We ran harmonic transition-state theory on optB88-vdW//rev-vdW-DF2 on the reaction CH3C(CH2)O* + O* → CH2C(CH2)O* + OH* on Ru(10-15) (remark: the same calculation in rev-vdW-DF2 missed its lab check on barriers; the barrier may be too low, as DFT didn't follow the whole path) and found that its log10 of the forward rate coefficient in s⁻¹ per surface site at 200 °C, for unit coverages of the reactants is -1.3, its log10 of the forward rate coefficient in s⁻¹ per surface site at 300 °C, for unit coverages of the reactants is 1.1, its log10 of the forward rate coefficient in s⁻¹ per surface site at 400 °C, for unit coverages of the reactants is 2.8 and its log10 of the backward rate constant in site⁻¹ s⁻¹ at 300 °C and unit coverages is 2.8.

We ran harmonic transition-state theory on RPBE//rev-vdW-DF2 on CHNH(ads) → HCN(ads) + H(ads) on the Rh(111) surface and found that its log10(k$_f$/s⁻¹) at 200 °C is 3.0, its log10(k$_f$/s⁻¹) at 300 °C is 4.9, its log10(k$_f$/s⁻¹) at 400 °C is 6.2 and its log10 of the backward rate constant in site⁻¹ s⁻¹ at 300 °C and unit coverages is 4.8.

When the reaction Ni(iPr-dad)2* → Ni(CH3CH(CH3)NCHCHNC(CH3)CH3)(iPr-dad)* + H* on Al/Ni-terminated NiAl(110) precovered with 12.2 Al per nm² (1.64 nm² cell, iPr-dad: 1,4-diisopropyl-1,4-diazabutadiene) is calculated with harmonic transition-state theory on rev-vdW-DF2 (remark: this method missed its lab check on clean surfaces' barriers; may be too fast, as any rise to the separated fragments isn't counted), the log10(k$_f$/s⁻¹) at 200 °C is 6.5, the log10(k$_f$/s⁻¹) at 300 °C is 7.6, the log10(k$_f$/s⁻¹) at 400 °C is 8.3 and the common logarithm of the reaction probability per molecule striking the surface from the gas at 300 °C is -0.9.

When the reaction NO* → N* + O* on Ni/Si-terminated NiSi(010) (axes b < a < c) is calculated with harmonic transition-state theory on rev-vdW-DF2 (remark: this method missed its lab check on barriers), the log10(k$_f$/s⁻¹) at 200 °C is 11.2, the log10(k$_f$/s⁻¹) at 300 °C is 11.6, the log10(k$_f$/s⁻¹) at 400 °C is 11.9 and the log10 of the backward rate constant in site⁻¹ s⁻¹ at 300 °C and unit coverages is -15.0.

When the decomposition of the HF adsorbate to F and H adatoms on molybdenum (111) is calculated with harmonic transition-state theory on r²SCAN+rVV10//rev-vdW-DF2 (remark: the same calculation in rev-vdW-DF2 missed its lab check on barriers), the log10(k$_f$/s⁻¹) at 200 °C is 12.8, the log10(k$_f$/s⁻¹) at 300 °C is 12.8, the log10(k$_f$/s⁻¹) at 400 °C is 12.8, the log10 of the backward rate constant in site⁻¹ s⁻¹ at 300 °C and unit coverages is -1.3 and the common logarithm of the reaction probability per molecule striking the surface from the gas at 300 °C is 0.0.

When cyclo[CCHCHCHCHCH]* + O* → cyclo[CCCHCHCHCH]* + OH* on Ir(211) is calculated with harmonic transition-state theory on RPBE//rev-vdW-DF2, the log10 of the forward rate coefficient in s⁻¹ per surface site at 200 °C, for unit coverages of the reactants is -2.6, the log10 of the forward rate coefficient in s⁻¹ per surface site at 300 °C, for unit coverages of the reactants is 0.1, the log10 of the forward rate coefficient in s⁻¹ per surface site at 400 °C, for unit coverages of the reactants is 2.1 and the log10 of the backward rate constant in site⁻¹ s⁻¹ at 300 °C and unit coverages is 0.1.

We ran harmonic transition-state theory on rev-vdW-DF2 on the elementary step Al(Me-amd)(C$_2$H$_5$)$_2$* → Al(C$_2$H$_5$)$_2$* + Me-amd* on the Al/Ir-terminated IrAl (110) facet (Me-amd: N,N'-dimethylacetamidinate) (remark: this method missed its lab check on barriers) and found that its log10(k$_f$/s⁻¹) at 200 °C is 11.7, its log10(k$_f$/s⁻¹) at 300 °C is 12.0, its log10(k$_f$/s⁻¹) at 400 °C is 12.3, its log10 of the backward rate constant in site⁻¹ s⁻¹ at 300 °C and unit coverages is 10.3 and its common logarithm of the reaction probability per molecule striking the surface from the gas at 300 °C is 0.0.

When the reaction Al(N(CH3)2)2(acac)* → Al(N(CH3)2)(acac)* + N(CH3)2* on Al/Co-terminated CoAl(110) (acac: acetylacetonate) is calculated with harmonic transition-state theory on RPBE//rev-vdW-DF2 (remark: the program warned about an electronic state; the reactant is unbound in this method, so this means little), the log10(k$_f$/s⁻¹) at 200 °C is 4.4, the log10(k$_f$/s⁻¹) at 300 °C is 6.1 and the log10(k$_f$/s⁻¹) at 400 °C is 7.3.